Calculated properties

NbPd3 in Fmmm by HISS -> density of electronic states g(E) within roughly 0.4 eV on either side of the Fermi level 0.327 states/eV per atom
Zr2PSe2 in C2/m by r2SCAN+D3(BJ) -> density of electronic states g(E) within roughly 0.4 eV on either side of the Fermi level 0.306 states/eV per atom, highest phonon frequency at q = 0 for the cell used in the calculation 377.4 cm^-1
Zr2Sb in P4/nmm by HSEsol -> density of electronic states g(E) within roughly 0.4 eV on either side of the Fermi level 0.508 states/eV per atom
L10 ZnPt in P4/mmm by WC -> density of electronic states g(E) within roughly 0.4 eV on either side of the Fermi level 0.220 states/eV per atom